trigonal TiVPb2S8 [#164], constrained to the TiVSn2S8 lattice by r2SCAN+D3(BJ) → magnetic moment per atom 0.08 μB/atom
tetragonal CoNi3Ge2 [#99], (001) in-plane biaxial strain of +2.4%, no out-of-plane cell relaxation by LAK → density of states within about 0.2 eV of the Fermi energy 0.742 states/eV per atom, energy relative to the unstrained structure 15.72 meV atom⁻¹, average in-plane stress (σxx + σyy)/2 (tensile > 0) 7.681 GPa
trigonal ZrTaCSn [#164] by DFT-PBEsol → mean atomic volume 16.4 Å³ per atom
triclinic C5H6N2O5 [#2] by optB86b-vdW → calculated E_gap 2.51 eV
tetragonal Sn3Ge3Se5Te [#99], (001)-plane biaxial strain: -0.8% by DFT-PBEsol → energy relative to the unstrained structure 1.802 meV atom⁻¹, average in-plane stress (σxx + σyy)/2 (tensile > 0) -1.353 GPa
TiSe [P-6m2], on the lattice of ZrSe by hybrid DFT (HSE06) → density of states within about 0.2 eV of the Fermi energy 0.131 states/eV per atom
LiNCO [R3m] by DFT (r2SCAN) → mean atomic volume 10.8 Å³ per atom
Y3TiSn2N2 [P3m1] by r2SCAN+SOC → density of states within about 0.2 eV of the Fermi energy 0.437 states/eV per atom
tetragonal TiTe3 [#123], constrained to the SnTe3 lattice by SCAN+rVV10 → density of states within about 0.2 eV of the Fermi energy 0.506 states/eV per atom, spin polarization around the Fermi energy 45.60 %, largest single-site spin moment (m_max) 1.684 Bohr magnetons
monoclinic NaP3O8 [#12] by hybrid DFT (HSE06) → calculated lowest direct band-gap energy E_dir 6.989 eV, median energy of optical excitations 15.48 eV
orthorhombic Ru3Ni [#25], (001)-plane biaxial strain: +1.5% by vdW-DF-cx → density of states within about 0.2 eV of the Fermi energy 1.029 states/eV per atom, Fermi-surface average of vF 3.546 10⁵ m/s
R-Nb2O5 [C2/m], +1% biaxial strain in the (010) plane by TASK → me* 0.72 m₀; vs measured: unstrained Nb2O5 (phase not stated): electron mass = 3 m_e (density-of-states)